compound & space group & system & method & result \\
\hline
Cd3Pb2Se4Te & R3m & - & HISS+SOC & calculated VBM–CBM gap 0.56 eV \\
C10H8BCl2N2 & P-1 & - & LDA & formation energy per atom -0.28 eV atom⁻¹ \\
Rb2TeCl4Br2 & I4/mmm & - & vdW-DF3-opt1 & mean atomic volume 30.3 Å3/atom \\
orthorhombic Al1 Ga1 O2 Sc6 & Fmmm & -1% uniaxial strain along [010] & MACE-MPA-0 (machine-learned potential) & E(ε) − E(0) 0.695 meV per atom; uniaxial tensile stress (negative in compression) -1.294 GPa \\
cubic Mg4 S1 Se3 & P-43m & - & PBEsol & formation energy per atom -1.26 eV atom⁻¹ \\
orthorhombic P1 Ru6 Sn5 & Immm & - & MS-PBEl & near-Fermi-level density of states (DOS, window half-width ≈ 0.4 eV) 0.555 states/eV per atom \\
tetragonal Al1 Au1 Se4 Ti1 & I-4 & - & HSE06 & mean atomic volume 25.8 Å3/atom \\
Cd4Ga6O12S & I-43m & - & SevenNet-l3i5+D3(BJ) (machine-learned potential) & frequency of the lowest Γ-point optical mode (negative values denote imaginary frequencies) 63.39 cm-1 \\
tetragonal Al1 Cd2 Na1 Te4 & I-42m & - & LDA & orientationally averaged effective hole mass (harmonic average) 0.269 m₀ \\
rhombohedral Au1 Ga1 S1 Te1 & R3m & - & rev-vdW-DF2 & calculated VBM–CBM gap 0.00 eV \\
V3MoC4 & I4/mmm & - & r²SCAN & near-Fermi-level density of states (DOS, window half-width ≈ 0.4 eV) 0.559 states/eV per atom; relative energy E_rel (reference: P4/mmm ordering) -6.226 meV per atom \\
Mo3Ni2AgAl15 & Cm & - & SevenNet-0 (machine-learned potential) & frequency of the lowest Γ-point optical mode (negative values denote imaginary frequencies) 29.45 cm-1 \\
monoclinic In2 S5 Sc2 Se1 & Cm & - & rev-vdW-DF2 & mean atomic volume 23.9 Å3/atom \\
orthorhombic Ag1 Sc1 Zn6 & Cmmm & Cmmm order & PET-OMat-S (machine-learned potential) & K_0 71 GPa \\
orthorhombic Al4 Co1 Ni3 & Pmmm & - & LDA & near-Fermi-level density of states (DOS, window half-width ≈ 0.2 eV) 0.483 states/eV per atom \\
tetragonal Al3 Fe2 Pt1 & P4/mmm & -1% uniaxial strain along [100] & r²SCAN & unit cell dimension c 8.693 angstrom; ρ_calc 8.691 g/cm^3; mean nearest-neighbour (NN) spacing 2.480 angstrom; minimum first-shell coordination distance d_min of Al 2.434 angstrom; first-shell Al bond distance (max.) 2.956 angstrom \\